With r2SCAN+SOC, we obtain for titanium substituting for yttrium in tetragonal Y2Pt9Sb in P4/mmm, #123 (1 in 4) a density of states within about 0.4 eV of the Fermi level of 0.433 states/eV per atom. With DFT-PBEsol, we obtain for zirconium substituting for calcium in orthorhombic CaPd2Sb in Pnma, #62 (1 in 8) a substitution energy of 0.74 eV. With r2SCAN+D4, we obtain for orthorhombic SrAu2SiSe4 in I222, #23 a formation energy of -0.79 eV per atom. With AM05, we obtain for cubic ordered MgSe0.75S0.25 in Pm-3m, #221 (remark: doubtful: it includes the strain energy of another functional's geometry) an energy of mixing from MgSe and MgS in the Fm-3m structure of 15.29 meV/atom. With r2SCAN+rVV10, we obtain for a neutral vacant arsenic site (site 4 of 5) in triclinic In5GaNAs5 in P1, #1 (24-atom cell, from the pure elements) a formation energy of 2.43 eV. Calculations on trigonal Ti2CN in P3m1, #156 with BEEF-vdW yield a density of states within about 0.4 eV of the Fermi level of 0.325 states/eV per atom. With r2SCAN0, we obtain for phosphorus substituting for oxygen (next to 2 In and 1 Sc) in monoclinic K2ScInO4 in P2/m, #10 (1 in 16) a computed gap between filled and empty levels of 2.567 eV, a net spin moment of the cell of 1 μB and a largest spin moment on one atom of 0.359 μB. With N12, we obtain for a neutral platinum-on-iridium antisite defect in tetragonal BaPtIrGe2 in I-4m2, #119 (25-atom cell) a density of states within about 0.4 eV of the Fermi level of 0.517 states/eV per atom. With DFT-PBEsol, we obtain for a neutral vacant barium site (8-fold site) in tetragonal ordered Ba1.5Ca0.5Mg in P4/mmm, #123 (24-atom cell) a density of states within about 0.4 eV of the Fermi level of 1.226 states/eV per atom. With optB88-vdW, we obtain for rhombohedral Ca3Ni7Si2 in R-3m, #166 a density of states within about 0.4 eV of the Fermi level of 0.560 states/eV per atom. Calculations on a neutral vacant arsenic site (site 1 of 7) in monoclinic In4Ga2AlAs7 in Cm, #8 (42-atom cell) with DFT-HSE06 yield a computed widest gap near the Fermi level of 0.200 eV and a computed gap between filled and empty levels of 0.000 eV. With DFT-r2SCAN, we obtain for a neutral vacant oxygen site in trigonal RaMnTeO6 in P312, #149 (27-atom cell, from the pure elements) a formation energy of 3.19 eV. With vdW-DF2, we obtain for antimony substituting for germanium in tetragonal SrMgIrGe2 in I-4m2, #119 (1 in 10) a density of states within about 0.4 eV of the Fermi level of 0.532 states/eV per atom. With r2SCAN+D3(BJ), we obtain for a free-standing 2D crystal of trigonal Lu2CAt2 in P-3m1, #164 (1 layer) an electron affinity of 4.05 eV. With WC, we obtain for a neutral vacant oxygen site (next to 2 Ti) in monoclinic BaTiO3 in Pm, #6 (30-atom cell, from the pure elements) (remark: doubtful: it includes the strain energy of another functional's geometry) a formation energy of 5.73 eV. With DFT-PBEsol, we obtain for the (110) surface of VRh in P4/mmm (21.0 Å film) a work function of 4.68 eV. With DFT-HSE06, we obtain for tetragonal Rb2CrCl4(100) in I4/mmm, #139 (7.4 Å film) an electron affinity of 2.66 eV. With DFT-r2SCAN, we obtain for silver substituting for zinc (site 5 of 5) in triclinic CdZn5S2Se4 in P1, #1 (1 in 10) (remark: doubtful) a net spin moment of the cell of 0.358 μB and a largest spin moment on one atom of 0.077 μB. Calculations on monoclinic TaMo3Ir8Co4 in Cm, #8 with BLYP (remark: doubtful: it includes the strain energy of another functional's geometry) yield an energy of mixing from TaIr2Co and MoIr2Co in the Ama2 structure of -4.164 meV/atom. Calculations on monoclinic MnSe2O5(001) in C2/c, #15 (10.2 Å film) with HISS yield a magnetic moment of 0.62 μB per atom. Calculations on a neutral vacant selenium site (next to 2 As) in monoclinic AlAsSe3 in C2/m, #12 (30-atom cell) with r2SCAN+D3(BJ) yield a mean outward shift of the defect site's first shell of neighbours of 0.029 Å and a largest shift of a host atom of 0.090 Å. Calculations on Nb substituting for Ti in Ti3AlC in Pm-3m (1 in 24) with BEEF-vdW yield a density of states within about 0.4 eV of the Fermi level of 0.733 states/eV per atom. Calculations on mercury substituting for zinc in monoclinic Sr2MnZnO2S2 in Cm, #8 (1 in 4) with DFT-r2SCAN yield a computed widest gap near the Fermi level of 1.550 eV and a computed gap between filled and empty levels of 1.550 eV. With DFT-PBEsol, we obtain for trigonal CdHgSSe(11-20) in P3m1, #156 (6.4 Å film) a surface energy of 0.28 J/m².